## a-InGaZnO (In:Ga:Zn = 1:4:1), Ga atom (bonded to 5 O; 3.67 Å from the defect) at an O vacancy holding two H (charge 0; as two H on metals; the missing O was bonded to 1 In and 2 Ga; nearest metals Ga at 2.1 Å, Ga at 2.4 Å, In at 2.5 Å, Ga at 2.9 Å and Ga at 3.3 Å)
r²SCAN results
remark: such values missed their lab check; a learned potential made the glass
⁷¹Ga NMR quadrupolar coupling parameter C_Q: -12.7 MHz
EFG asymmetry parameter η: 0.73